First-principles data

Within r2SCAN meta-GGA, DyLuS3 (space group R32) is found to have a mass density of 5.87 g/cm3 and a ΔE vs. competing phases of 20 meV atom⁻¹.